Calculated properties

compound; symmetry; case; method; remark; result
tetragonal Zr₆Fe₁₃Sb; I4/mcm; -; DFT (r2SCAN); the magnetic order is undecided; total magnetic moment per atom 1.5 Bohr magnetons per atom
cubic perovskite AgNiF3; Pm-3m; -; hybrid DFT (HSE06); -; V/N 13 A^3/atom
monoclinic LiGaSi₂O₆; C2; temperature: 1200; PET-MAD corrected by r²SCAN, by classical dynamics at 300 K; -; αL(300 K) from MD with a DFT-corrected MLIP 0.9 ppm/°C
rhombohedral Ba₃Er₄O₉; R3; gap: HSE06, wavelength: 589, thickness: 500; PBE with independent particles and HSE06's gap, at long wavelengths; -; "static refractive index in the independent-particle approximation 1.97; static birefringence Δn (IPA) 0.022"